[DFT (r2SCAN)] GaAlNP (P3m1, #156), +1.5% axial strain in the [0001] direction: unit-cell edge length a = 3.501 Å, cell parameter along the c axis = 5.886 Å, density = 3.766 g cm⁻³, ⟨dNN⟩ = 2.041 Å, shortest bond length from P to its first coordination sphere = 2.268 Å, distance from phosphorus to the furthest atom in its first coordination sphere = 2.360 Å
[DD-r²SCANH] ordered Si₀.₅Ge₀.₅ (P2₁, #4), -2% axial strain in the [100] direction: calculated minimum vertical band gap = 1.307 eV
[DFT (r2SCAN)] ZrWSn₂Se₄S₄ (P1̄, #2): ΔEf = -0.71 eV per atom
[DFT-LDA] Ge₄SSeTe₂ (R3̄m, #166): lowest q = 0 optical phonon frequency ν_opt (minus sign if imaginary) = -110.1 1/cm